- low-density a-InGaZnO₄ (ρ = 5.24 g/cm³), O atom (neighbours Zn at 1.87 Å (which has 3 O), Zn at 1.98 Å (4 O), Zn at 2.08 Å (4 O), In at 2.20 Å (3 O); 2.55 Å from the defect) at an O vacancy (charge 0; the missing O was bonded to 3 In and 1 Zn; nearest metals In at 1.5 Å, In at 2.0 Å, Zn at 2.8 Å, In at 2.8 Å and In at 3.3 Å), broadened by 1 eV, energy scale aligned to the experimental peak of ZnO: r²SCAN with half a core hole (remark: such values missed their lab check; a learned potential made the glass) O K-edge absorption threshold (taken at a cross-section of 0.25 Mb) 531.74 eV, O K-edge XAS intensity-weighted average energy (IWAE, 528–548 eV) 538.54 eV, photon energy of the 1st of 5 absorption maxima at the oxygen K edge 533.5 eV, energy of the 2nd of 5 maxima in the oxygen K-edge X-ray absorption spectrum 536.6 eV, position of the 3rd of 5 oxygen K-edge X-ray absorption peaks 538.2 eV, photon energy of the 4th of 5 absorption maxima at the oxygen K edge 540.7 eV